Q: What does BEEF-vdW give for Cu₂Sr₄O₄BrClI₂ [Amm2] (remark: doubtful: it includes the strain energy of another functional's geometry)?
A: The energy of mixing from Sr2CuO2ClI and Sr2CuO2BrI in the I4mm structure is 0.620 meV/atom.